Calculated properties

According to DFT (PBEsol), L12 Cu₃Ag (remark: doubtful) has a mean Fermi velocity of 8.433 10⁵ m/s.
According to LAK, Ta2CrRu (Fm-3m) has a density of states within about 0.2 eV of the Fermi level of 0.208 states/eV per atom and a mean Fermi velocity of 4.123 10⁵ m/s.
According to DFT (PBEsol), Zr2PdPt3Al2 (P3m1) has a lowest optical phonon at the zone centre (negative if imaginary) of 70.88 cm⁻¹, a resistivity from phonons at 300 K (in the basal plane) of 23.17 μΩ cm, a resistivity from phonons at 300 K (along c) of 43.44 μΩ cm, an electron-phonon coupling constant λ of 0.424 and an electrons' mean free path at 300 K of 5.394 nm.
According to DFT (PBEsol), CuAgSn₂N₂O₂ (Pm) (keeping the CuAgGe₂N₂O₂ lattice) (remark: without LO-TO splitting) has a top optical phonon of 776 cm⁻¹.
According to SCAN+rVV10, WPt₂ (Immm) has a calculated band gap of 0.0 eV.
At the hybrid DFT (HSE06) level, LaAs₂ (P2₁/m) (remark: doubtful) shows a density of states within about 0.2 eV of the Fermi level of 0.292 states/eV per atom.
According to PET-MAD-S 1.6 (machine-learned potential), NbTaAl₆ (P4/mmm) has an energy of formation of -0.4 eV per atom.
At the hybrid DFT (HSE06) level, Sr₂NiSi₃ (Pmm2) shows a bulk modulus of 69 GPa.
According to PET-OMat-S+D3(BJ) (machine-learned potential), Cu₂MgTiS₂Se₂ (Fmm2) (remark: without LO-TO splitting) has a top optical phonon of 412 cm⁻¹.
According to B3PW91, RbNaSn₂Cl₆ (R3) (keeping the KNaSn₂Cl₆ lattice) has a calculated smallest direct gap of 4.365 eV.
At the HISS level, InGa₂BAs₄ (R3m) ((0001) in-plane biaxial strain of -2.4%) shows an energy relative to the unstrained cell of 14.01 meV/atom and a mean in-plane stress, positive in tension of -4.536 GPa.
At the r2SCAN+SOC level, CuAlSeTe (Cc) shows an energy of formation of -0.6 eV per atom.
According to DFT (r2SCAN), Sr₂CdH₆ (Fm-3m) has a static permittivity of 28.
According to r2SCAN+rVV10, IrPdO₂ (R-3m) has an energy of formation of -0.5 eV per atom.
According to AM05, NbW₂Mo₉ (Immm) has a density of states within about 0.4 eV of the Fermi level of 0.580 states/eV per atom.
According to PET-OMat-S (machine-learned potential), PtAl₄ (R-3m) has a lowest optical phonon at the zone centre (negative if imaginary) of 68.41 cm⁻¹.
According to DFT (LDA), SrZn₂Al₂ (I4/mmm) (keeping the LaZn₂Al₂ lattice) has a density of states within about 0.2 eV of the Fermi level of 0.364 states/eV per atom.
At the r2SCAN+D3(BJ) level, P4SeS (P-1) shows an energy of formation of 0.0 eV per atom.
According to hybrid DFT (HSE06), Na₂AcLuSe₄ (P2/m) has a calculated smallest direct gap of 2.952 eV.
According to DFT (LDA), Ni₃Zn (P4/mmm) has a net moment of 0.2 μB per atom.
According to optPBE-vdW, Ga₂NSb (Pmc2₁) (-2.4% axial strain in the [100] direction) has a volume of 20 Å³ per atom.
At the hybrid DFT (HSE06) level, Ba₂AuSi (R3m) shows a density of states within about 0.2 eV of the Fermi level of 0.531 states/eV per atom and a mean Fermi velocity of 3.910 10⁵ m/s.
According to hybrid DFT (HSE06), Mo₃WO₆ (R3) has a shear modulus (Hill average) of 189.1 GPa, a Young's modulus (Hill average) of 472.6 GPa, a highest zone-centre vibration of the computed cell of 754.2 cm⁻¹, an energy of mixing from Mo2O3 and W2O3 in the R-3c structure of -10.01 meV/atom, a Poisson's ratio (Hill average) of 0.250 and a longitudinal speed of sound in a polycrystal of 7.868 km/s.
According to DFT (LDA), Al₂PAsO₈ (Cmmm) has a calculated smallest direct gap of 1.701 eV.
At the rVV10 level, Sn₃Ge₂S₁₀ (P-3m1) shows a volume of 22 Å³ per atom.
At the DFT (PBEsol) level, Na2S (Pnma) shows a highest zone-centre vibration of the computed cell of 252.7 cm⁻¹.
At the DFT (r2SCAN) level, In₂Ga₃Sb₂As₃ (Imm2) shows a volume of 27 Å³ per atom.
At the DSH level, K₂TlAsCl₆ (R3) shows a calculated smallest direct gap of 3.887 eV.
At the DFT (r2SCAN) level, AgPbTeF (P4/nmm) (external pressure of 6 GPa) shows a lattice constant a of 4.189 Å, a lattice constant c of 9.458 Å, a density of 9.239 g/cm³ and a mean distance to the nearest neighbour of 2.687 Å.
At the HISS level, CuGaSTe (I2₁2₁2₁) shows a volume of 23 Å³ per atom.
According to rVV10, ZnN₂F₂ (C2/m) (external pressure of 0.5 GPa) (remark: doubtful: the cell may not be fully relaxed; without LO-TO splitting) has a top optical phonon of 2316 cm⁻¹.
At the r2SCAN+D3(BJ)-ATM level, VSnO₄ (Cmmm) shows a volume of 11 Å³ per atom.